{"formula": "Cs7Lu3Ga4HfO16", "sg": "P-4", "case": "(110) surface", "xc": "DFT (r2SCAN)", "surface energy [J m⁻²]": 0.78}
{"formula": "SbTe2", "sg": "C2/m", "case": "temperature: 900, bands: hse06, carriers: electrons, doping: 19", "xc": "strained cells' levels (r2SCAN, without spin-orbit coupling)", "deformation potential constant E1 for electrons [eV]": 1.9}
{"formula": "CrYTeO6(10-12) surface", "sg": "P-31c", "xc": "r2SCAN+U", "surface energy [J m⁻²]": 1.33}
{"formula": "Be8Ni4Co", "sg": "R-3m", "xc": "DFT (r2SCAN)", "remark": "the magnetic order is undecided", "largest local moment [μB]": 0.32, "magnetisation μ0M [T]": 0.00, "magnitude of the spin polarization at the Fermi level [%]": 0.00, "E(lowest non-FM order) − E(FM) [meV per magnetic atom]": -1}
{"formula": "LaZnGeH", "sg": "P3m1", "xc": "hybrid DFT (HSE06)", "calculated minimum direct band gap [eV]": 1.38, "density ρ [g cm⁻³]": 6.61, "energy relative to competing phases [meV/atom]": -77}
{"formula": "Ca7C3N6F8", "sg": "R-3m", "xc": "r2SCANh", "remark": "without LO-TO splitting", "highest optical phonon frequency at Γ [cm⁻¹]": 2236}
{"formula": "TaKSe3", "sg": "P63/mmc", "xc": "r2SCAN+rVV10", "total magnetic moment per atom [Bohr magnetons per atom]": 0.00}
{"formula": "Al5Co2", "sg": "P63/mmc", "xc": "phonons alone in r2SCAN, at 300 K", "r2SCAN electron mean free path at 300 K, including any spin-orbit correction [nm]": 24.3, "resistivity due to electron-phonon scattering at 300 K [μΩ cm]": 20.03}
{"formula": "PdPtS2", "sg": "Pmmm", "xc": "DFT (r2SCAN)", "total magnetic moment per atom [Bohr magnetons per atom]": 0.00}
{"formula": "SnPd3O8", "sg": "P21/c", "xc": "r2SCANh", "volume per atom [Å³/atom]": 10.7}
{"formula": "Mg3Ca3Li2NaSbAs2Te3", "sg": "P4/nmm", "xc": "DFT (r2SCAN)", "volume per atom [Å³/atom]": 26.4}
{"formula": "SnZnN2", "sg": "P-4m2", "case": "temperature: 300", "xc": "Boltzmann equation in r2SCAN+rVV10", "r²SCAN+rVV10 κl,avg at T = 300 K [W/mK]": 66.2, "lattice thermal conductivity along the least conductive direction at 300 K (BTE, r2SCAN) [W/mK]": 57.46, "lattice thermal conductivity anisotropy ratio κ_max/κ_min at 300 K (BTE, r2SCAN)": 1.23, "mean relative phonon linewidth at 300 K (BTE, r2SCAN) [%]": 0.34, "coherence fraction κC/(κP + κC) at 300 K from r2SCAN BTE calculations [%]": 0.12}